Pb3ZrSn2O9 (P4mm); optB88-vdW; hole effective mass (harmonic mean over directions): 1.116 m_e